Relaxed structures from a DFT study of interstitial Na at the perfect screw dislocation in CdTe (F-43m)

They can include metastable forms and reference structures, such as a clean host or a free molecule. Learned potentials proposed many of the starting structures, and made any amorphous part.

The defect in the dipole's cell (Cd288NaTe288), relaxed in r2SCAN:
577
Lattice="24.4714 -22.6404 2.3182 23.7863 22.6404 -2.3204 0 0 18.5481" pbc="T T T"
Te 14.29 10.796 -1.076
Cd 33.042 11.86 -0.893
Cd 30.34 8.1 -0.808
Cd 16.967 11.701 -0.762
Te 27.677 7.121 -0.666
Te 30.357 10.929 -0.717
Te 16.962 14.533 -0.68
Cd 22.306 7.98 -0.641
Te 22.321 10.816 -0.623
Cd 24.985 11.793 -0.603
Cd 19.605 15.525 -0.462
Cd 27.643 15.603 -0.502
Te 24.979 14.626 -0.441
Te 19.496 18.368 -0.169
Te 27.586 18.43 -0.209
Cd 22.178 19.316 -0.11
Te 2.28 -0.463 0.253
Cd 4.939 0.516 0.298
Cd 45.156 0.406 0.379
Cd 14.449 -3.308 0.482
Te 42.464 -0.596 0.517
Te 10.297 -0.436 0.519
Te 4.902 3.343 0.562
Cd 39.733 4.211 0.773
Cd 7.568 4.294 0.758
Te 7.574 7.13 0.813
Te 36.444 -4.19 0.893
Cd 37.097 0.365 0.891
Te 39.734 7.043 0.989
Cd 36.141 -6.989 1.141
Te 37.076 3.22 1.05
Cd 10.261 8.023 1.09
Cd 34.387 8.056 1.247
Cd 12.958 11.744 1.224
Te 12.946 3.243 1.297
Cd 11.924 -6.955 1.419
Cd 12.919 0.407 1.407
Te 15.624 6.998 1.377
Te 34.378 10.891 1.402
Cd 15.632 4.16 1.543
Cd 31.667 4.354 1.5
Te 31.692 7.175 1.497
Te 9.254 -7.943 1.624
Te 34.36 -0.307 1.574
Cd 18.3 7.934 1.578
Te 18.313 10.769 1.559
Cd 29.003 11.848 1.617
Te 11.931 -4.121 1.734
Te 20.992 3.245 1.73
Te 29.018 3.365 1.72
Te 23.661 7.061 1.68
Cd 26.324 8.04 1.657
Te 26.338 10.873 1.707
Cd 20.974 11.749 1.691
Cd 34.115 -3.087 1.77
Te 18.345 -0.573 1.846
Cd 23.651 4.228 1.778
Te 20.969 14.586 1.835
Te 29.001 14.68 1.797
Cd 29.006 0.543 1.923
Cd 23.634 15.554 1.89
Cd 6.462 -3.227 1.993
Na 40.549 -2.629 2.028
Te 26.371 -0.465 2.021
Cd 20.998 0.414 1.959
Cd 26.218 19.366 2.125
Te 23.557 18.382 2.175
Cd 26.475 -3.276 2.436
Te 23.838 -4.276 2.455
Te 31.737 -4.243 2.501
Cd 18.511 -3.355 2.51
Te 6.282 -0.438 2.6
Cd 0.929 0.472 2.591
Te 46.52 -0.512 2.665
Cd 23.999 -18.423 2.85
Cd 23.951 -7.1 2.777
Te 15.862 -4.301 2.807
Cd 8.93 0.538 2.842
Te 21.326 -19.4 2.921
Te 21.289 -8.066 2.857
Te 29.339 -7.991 2.853
Cd 41.132 0.518 2.921
Te 23.999 -15.587 2.975
Cd 26.67 -14.622 2.981
Te 26.676 -11.783 2.952
Cd 21.302 -10.898 2.988
Cd 29.348 -10.835 3.034
Cd 32.028 -7.094 2.956
Cd 18.632 -14.676 3.1
Cd 15.926 -7.118 3.114
Te 41.076 3.309 3.105
Te 8.921 3.361 3.087
Te 18.63 -11.841 3.159
Te 34.736 -11.772 3.262
Cd 37.586 -3.394 3.317
Te 38.382 -0.552 3.25
Cd 38.401 8.024 3.332
Cd 35.744 4.247 3.383
Te 11.6 7.053 3.434
Cd 13.264 -10.8 3.518
Te 37.446 -8.053 3.468
Te 35.726 7.084 3.542
Cd 11.598 4.211 3.582
Te 14.292 10.792 3.568
Te 13.258 -7.965 3.694
Cd 14.286 7.954 3.676
Cd 33.043 11.86 3.744
Te 14.301 -0.659 3.846
Te 33.04 3.428 3.795
Cd 30.342 8.098 3.831
Cd 40.104 -7.137 3.944
Cd 32.979 0.621 3.918
Te 16.964 3.192 3.885
Te 19.645 6.999 3.905
Te 30.359 10.928 3.92
Cd 16.968 11.705 3.867
Cd 7.892 -7.016 3.968
Cd 19.63 4.162 4.032
Cd 27.663 4.291 4.04
Te 27.679 7.121 3.971
Cd 22.306 7.982 3.992
Te 22.321 10.819 4.008
Cd 24.985 11.793 4.032
Te 16.973 14.538 3.953
Cd 16.947 0.347 4.12
Te 25.008 3.304 4.103
Cd 27.645 15.605 4.133
Cd 10.466 -3.173 4.176
Te 24.982 14.627 4.194
Cd 19.633 15.483 4.173
Te 7.822 -4.18 4.273
Te 22.369 -0.517 4.302
Te 30.371 -0.412 4.253
Cd 25.017 0.477 4.325
Te 27.582 18.433 4.415
Te 19.611 18.314 4.543
Cd 22.258 19.332 4.531
Te 40.063 -4.344 4.553
Cd 42.758 -3.371 4.6
Te 19.857 -4.309 4.843
Te 27.824 -4.239 4.774
Cd 22.502 -3.324 4.758
Cd 30.434 -3.194 4.809
Te 2.278 -0.464 4.89
Cd 4.938 0.514 4.935
Cd 45.159 0.433 5.007
Te 25.312 -8.024 5.107
Cd 14.45 -3.308 5.119
Te 42.486 -0.559 5.145
Te 25.356 -19.339 5.157
Cd 28.025 -18.369 5.201
Cd 19.942 -7.129 5.172
Cd 27.979 -7.065 5.153
Te 10.296 -0.438 5.155
Te 4.9 3.341 5.197
Cd 20.001 -18.44 5.258
Te 28.026 -15.533 5.303
Cd 22.656 -14.654 5.298
Te 22.656 -11.819 5.304
Cd 25.326 -10.86 5.265
Te 33.418 -7.956 5.336
Te 19.981 -15.607 5.408
Cd 30.699 -14.579 5.438
Te 30.712 -11.737 5.37
Te 17.276 -8.065 5.424
Cd 7.566 4.29 5.395
Te 7.572 7.126 5.45
Cd 17.285 -10.896 5.487
Cd 39.758 4.249 5.488
Cd 33.398 -10.812 5.555
Cd 37.139 0.528 5.642
Te 39.745 7.077 5.636
Te 36.331 -4.306 5.724
Te 37.07 3.342 5.715
Cd 10.259 8.016 5.728
Te 14.602 -11.781 5.81
Cd 36.133 -7.178 5.794
Te 12.945 3.241 5.933
Cd 34.387 8.055 5.886
Cd 12.959 11.731 5.876
Cd 12.918 0.406 6.043
Te 15.624 6.994 6.015
Te 34.377 10.892 6.04
Cd 11.925 -6.955 6.056
Cd 31.677 4.341 6.134
Te 31.695 7.165 6.133
Te 34.391 -0.2 6.25
Cd 15.632 4.156 6.179
Cd 18.299 7.932 6.21
Te 18.314 10.767 6.188
Te 9.255 -7.943 6.259
Te 23.661 7.06 6.312
Cd 26.324 8.039 6.292
Te 26.339 10.873 6.341
Cd 20.979 11.734 6.333
Cd 29.004 11.85 6.252
Te 11.931 -4.122 6.369
Te 20.992 3.242 6.363
Te 29.022 3.363 6.356
Cd 23.65 4.227 6.412
Te 29.004 14.682 6.431
Te 18.344 -0.574 6.482
Te 20.98 14.568 6.485
Cd 23.638 15.555 6.527
Cd 6.459 -3.228 6.625
Cd 34.139 -2.919 6.621
Cd 20.998 0.412 6.594
Cd 29.015 0.542 6.564
Te 26.378 -0.464 6.658
Te 23.591 18.382 6.827
Cd 26.245 19.371 6.766
Te 23.849 -4.271 7.092
Cd 18.511 -3.355 7.147
Cd 38.691 -3.408 7.061
Cd 26.49 -3.275 7.075
Te 31.781 -4.225 7.153
Te 6.282 -0.44 7.236
Cd 0.931 0.48 7.229
Te 46.526 -0.502 7.292
Cd 23.956 -7.095 7.413
Te 15.862 -4.301 7.444
Cd 24.011 -18.411 7.488
Te 21.293 -8.059 7.494
Te 29.353 -7.974 7.492
Cd 41.112 0.388 7.535
Cd 8.93 0.535 7.479
Te 21.337 -19.378 7.562
Te 24.005 -15.576 7.612
Cd 26.676 -14.613 7.619
Te 26.682 -11.774 7.59
Cd 21.31 -10.89 7.625
Cd 32.048 -7.087 7.632
Cd 18.647 -14.659 7.744
Cd 29.354 -10.82 7.674
Te 41.103 3.232 7.747
Te 8.92 3.358 7.724
Te 18.636 -11.827 7.797
Cd 15.926 -7.118 7.751
Te 38.456 -0.614 7.828
Te 34.734 -11.78 7.9
Cd 38.407 8.036 7.984
Cd 35.729 4.284 8.076
Te 11.598 7.048 8.072
Cd 13.264 -10.8 8.157
Te 37.445 -8.077 8.153
Cd 11.597 4.207 8.22
Te 35.724 7.113 8.195
Te 14.297 10.777 8.213
Te 13.258 -7.964 8.332
Cd 14.287 7.942 8.318
Cd 33.041 11.86 8.382
Te 14.299 -0.661 8.482
Te 16.962 3.189 8.522
Te 33.03 3.441 8.452
Te 19.646 6.991 8.535
Cd 30.342 8.098 8.463
Cd 16.976 11.682 8.508
Cd 40.119 -7.165 8.591
Cd 7.895 -7.016 8.604
Cd 32.975 0.636 8.626
Te 27.678 7.121 8.607
Cd 22.308 7.97 8.629
Te 22.329 10.805 8.645
Te 30.357 10.929 8.556
Te 16.986 14.509 8.597
Te 25.007 3.306 8.739
Cd 19.629 4.155 8.666
Cd 27.664 4.291 8.675
Cd 24.99 11.791 8.668
Cd 10.469 -3.173 8.81
Cd 16.944 0.344 8.756
Te 24.991 14.624 8.828
Cd 19.63 15.5 8.809
Cd 27.653 15.605 8.769
Te 7.825 -4.179 8.904
Te 22.369 -0.514 8.938
Te 30.37 -0.418 8.896
Cd 25.018 0.479 8.958
Te 19.621 18.326 9.141
Te 27.605 18.434 9.054
Te 40.129 -4.396 9.218
Cd 42.734 -3.348 9.184
Cd 22.26 19.332 9.17
Te 27.836 -4.235 9.415
Cd 22.504 -3.322 9.392
Te 19.859 -4.307 9.479
Cd 30.454 -3.203 9.462
Te 2.283 -0.46 9.527
Cd 45.168 0.433 9.646
Cd 4.941 0.518 9.573
Te 25.312 -8.022 9.743
Te 25.363 -19.332 9.795
Cd 28.031 -18.364 9.838
Cd 19.944 -7.126 9.809
Cd 27.978 -7.062 9.791
Cd 14.447 -3.309 9.756
Te 42.51 -0.556 9.79
Te 10.295 -0.439 9.793
Te 4.903 3.344 9.835
Cd 19.99 -18.445 9.904
Te 28.029 -15.529 9.94
Cd 22.656 -14.655 9.937
Te 22.657 -11.818 9.942
Cd 25.326 -10.859 9.902
Te 19.983 -15.61 10.048
Te 30.717 -11.732 10.006
Te 33.441 -7.951 9.985
Te 36.303 -4.24 10.016
Cd 7.569 4.294 10.032
Cd 30.702 -14.573 10.074
Cd 17.289 -10.891 10.128
Te 17.278 -8.061 10.062
Cd 39.766 4.208 10.095
Te 7.573 7.128 10.086
Cd 33.404 -10.802 10.193
Cd 37.131 0.427 10.226
Te 37.084 3.267 10.334
Te 39.744 7.044 10.271
Cd 36.13 -7.015 10.447
Cd 10.26 8.019 10.365
Te 14.604 -11.771 10.452
Cd 34.382 8.068 10.54
Cd 12.955 11.749 10.5
Te 12.944 3.238 10.571
Cd 11.923 -6.955 10.694
Cd 12.917 0.403 10.681
Te 15.624 6.988 10.658
Te 34.375 10.902 10.683
Cd 15.631 4.151 10.819
Cd 31.663 4.358 10.782
Te 31.689 7.179 10.774
Cd 18.305 7.909 10.847
Te 18.328 10.74 10.821
Te 9.252 -7.942 10.899
Te 34.396 -0.285 10.901
Cd 26.322 8.041 10.929
Cd 29.002 11.85 10.89
Te 11.928 -4.121 11.008
Te 20.99 3.245 11.002
Te 29.015 3.362 10.994
Cd 23.649 4.228 11.05
Te 23.659 7.061 10.955
Te 26.337 10.874 10.982
Cd 20.986 11.724 10.965
Te 18.343 -0.573 11.119
Te 20.998 14.556 11.102
Te 29 14.682 11.074
Cd 20.996 0.415 11.23
Cd 29.01 0.539 11.202
Cd 23.65 15.551 11.161
Cd 6.478 -3.224 11.262
Cd 34.229 -3.053 11.291
Te 26.372 -0.464 11.294
Cd 26.268 19.374 11.399
Te 23.619 18.38 11.452
Cd 38.509 -3.443 11.575
Te 23.847 -4.273 11.727
Cd 26.486 -3.275 11.707
Te 31.788 -4.223 11.814
Cd 18.509 -3.355 11.782
Te 46.535 -0.501 11.934
Te 6.284 -0.437 11.874
Cd 0.938 0.48 11.869
Cd 24.015 -18.408 12.126
Te 21.293 -8.062 12.131
Te 29.345 -7.98 12.129
Cd 23.955 -7.097 12.051
Te 15.86 -4.301 12.081
Cd 8.931 0.539 12.116
Te 21.346 -19.376 12.2
Te 24.007 -15.574 12.25
Te 26.681 -11.774 12.227
Cd 41.105 0.365 12.158
Cd 26.678 -14.612 12.256
Cd 21.307 -10.895 12.263
Cd 29.353 -10.823 12.309
Cd 32.036 -7.079 12.257
Cd 18.638 -14.67 12.381
Te 18.634 -11.836 12.434
Cd 15.926 -7.117 12.389
Te 41.099 3.214 12.378
Te 8.921 3.362 12.362
Te 34.735 -11.779 12.536
Te 38.45 -0.643 12.451
Cd 38.406 8.019 12.613
Cd 35.746 4.247 12.684
Te 11.598 7.05 12.709
Cd 13.264 -10.796 12.799
Te 37.436 -8.06 12.764
Te 35.728 7.084 12.824
Te 14.288 10.788 12.845
Cd 11.599 4.208 12.857
Te 13.258 -7.961 12.971
Cd 14.283 7.953 12.953
Cd 33.039 11.864 13.025
Te 14.3 -0.66 13.121
Te 33.035 3.44 13.078
Cd 30.336 8.104 13.105
Cd 16.978 11.657 13.128
Cd 40.107 -7.16 13.21
Cd 7.892 -7.015 13.244
Cd 32.981 0.634 13.225
Te 16.965 3.189 13.162
Te 19.645 6.995 13.185
Te 27.675 7.122 13.244
Te 30.355 10.933 13.195
Te 17.008 14.481 13.183
Cd 19.631 4.158 13.308
Cd 27.659 4.292 13.311
Cd 22.306 7.978 13.271
Te 22.321 10.814 13.295
Cd 24.984 11.792 13.309
Cd 16.946 0.344 13.396
Te 25.003 3.305 13.377
Cd 19.648 15.472 13.423
Cd 27.644 15.606 13.412
Cd 10.466 -3.171 13.452
Te 30.37 -0.413 13.531
Te 24.981 14.626 13.477
Te 7.822 -4.178 13.551
Te 22.363 -0.516 13.574
Cd 25.011 0.478 13.593
Te 40.082 -4.372 13.71
Cd 42.7 -3.351 13.75
Te 19.672 18.308 13.665
Te 27.587 18.433 13.709
Cd 22.303 19.34 13.788
Cd 22.497 -3.323 14.024
Te 19.853 -4.31 14.114
Te 27.823 -4.238 14.051
Cd 30.435 -3.199 14.096
Te 2.286 -0.459 14.169
Cd 4.943 0.52 14.211
Cd 45.153 0.425 14.275
Te 25.366 -19.332 14.433
Te 25.31 -8.025 14.382
Cd 19.941 -7.13 14.445
Cd 27.977 -7.064 14.428
Cd 14.449 -3.308 14.393
Te 42.496 -0.569 14.431
Te 10.297 -0.436 14.43
Cd 19.983 -18.456 14.535
Cd 28.032 -18.363 14.476
Cd 25.325 -10.861 14.54
Te 4.904 3.346 14.474
Te 28.03 -15.528 14.577
Cd 22.652 -14.658 14.574
Te 22.656 -11.822 14.579
Te 30.715 -11.733 14.643
Te 33.432 -7.952 14.614
Te 36.278 -4.24 14.647
Te 19.981 -15.619 14.684
Cd 30.703 -14.574 14.711
Te 17.276 -8.067 14.699
Cd 39.765 4.2 14.717
Cd 7.57 4.295 14.67
Te 7.573 7.129 14.724
Cd 17.285 -10.898 14.763
Cd 33.4 -10.8 14.825
Cd 37.143 0.417 14.831
Te 39.743 7.037 14.905
Te 37.086 3.257 14.967
Cd 10.261 8.019 15.002
Te 14.603 -11.785 15.086
Cd 36.123 -7.022 15.062
Cd 12.945 11.765 15.133
Te 12.946 3.242 15.209
Cd 34.388 8.051 15.166
Cd 11.923 -6.952 15.332
Cd 12.919 0.406 15.318
Te 15.625 6.996 15.291
Te 34.377 10.888 15.316
Cd 31.666 4.354 15.407
Te 31.69 7.176 15.407
Te 9.252 -7.94 15.538
Te 34.392 -0.252 15.522
Cd 15.632 4.158 15.455
Cd 18.3 7.932 15.492
Te 18.311 10.766 15.474
Cd 29.001 11.85 15.529
Te 11.93 -4.119 15.647
Te 20.991 3.243 15.642
Te 29.015 3.366 15.629
Te 23.66 7.06 15.593
Cd 26.322 8.039 15.568
Te 26.337 10.873 15.62
Cd 20.971 11.745 15.611
Cd 23.65 4.227 15.689
Te 29.001 14.682 15.711
Cd 34.179 -3.009 15.831
Te 18.344 -0.574 15.758
Cd 29 0.545 15.827
Te 20.962 14.581 15.767
Cd 23.625 15.551 15.803
Cd 6.463 -3.227 15.908
Te 26.365 -0.463 15.928
Cd 20.997 0.413 15.87
Cd 38.577 -3.464 16.101
Te 23.564 18.379 16.118
Cd 26.224 19.365 16.052
Cd 26.467 -3.275 16.336
Te 23.832 -4.277 16.361
Te 31.779 -4.219 16.445
Cd 18.51 -3.356 16.42
Te 6.285 -0.437 16.512
Cd 0.929 0.482 16.506
Te 46.522 -0.501 16.57
Cd 23.95 -7.1 16.686
Te 15.861 -4.302 16.718
Te 21.342 -19.383 16.834
Cd 24.01 -18.411 16.76
Te 21.288 -8.066 16.768
Te 29.348 -7.978 16.767
Cd 41.073 0.361 16.783
Cd 8.932 0.539 16.754
Te 24.005 -15.577 16.887
Cd 26.676 -14.614 16.893
Te 26.682 -11.775 16.865
Cd 21.304 -10.899 16.899
Cd 29.355 -10.822 16.947
Cd 32.04 -7.076 16.887
Cd 18.636 -14.676 17.014
Cd 15.925 -7.119 17.025
Te 41.093 3.208 17.01
Te 8.922 3.362 16.999
Te 18.632 -11.842 17.071
Te 38.435 -0.678 17.075
Te 34.731 -11.779 17.17
Cd 38.402 8.023 17.24
Cd 35.748 4.237 17.315
Te 11.6 7.054 17.347
Cd 13.263 -10.801 17.43
Te 37.437 -8.045 17.392
Cd 11.599 4.212 17.494
Te 35.729 7.075 17.459
Te 13.257 -7.965 17.606
Cd 14.286 7.959 17.587
Te 33.031 3.447 17.712
Cd 40.148 -7.221 17.793
Te 14.301 -0.659 17.758
Cd 32.96 0.645 17.843
Te 16.964 3.192 17.798
Te 19.644 6.998 17.82
Cd 7.891 -7.014 17.882
Cd 19.63 4.161 17.945
Cd 27.662 4.291 17.949
Cd 16.947 0.346 18.033
Te 25.006 3.305 18.015
Cd 10.467 -3.171 18.089
Te 40.083 -4.46 18.234
Te 7.823 -4.178 18.188
Cd 42.717 -3.468 18.226
Te 22.366 -0.517 18.214
Te 30.355 -0.407 18.16
Cd 25.014 0.478 18.234
Te 27.797 -4.245 18.68
Cd 22.499 -3.324 18.667
Cd 30.397 -3.194 18.707
Te 19.854 -4.31 18.753
Te 25.304 -8.029 19.018
Te 25.362 -19.331 19.07
Cd 28.031 -18.362 19.113
Cd 19.941 -7.13 19.083
Cd 27.971 -7.071 19.061
Cd 19.978 -18.46 19.165
Te 28.031 -15.527 19.214
Cd 22.649 -14.663 19.21
Te 22.651 -11.827 19.216
Cd 25.32 -10.866 19.176
Te 33.454 -7.937 19.243
Te 19.977 -15.624 19.32
Cd 30.705 -14.569 19.348
Te 30.723 -11.727 19.279
Te 17.276 -8.067 19.335
Cd 17.285 -10.898 19.398
Cd 33.411 -10.792 19.461
Te 14.601 -11.783 19.72
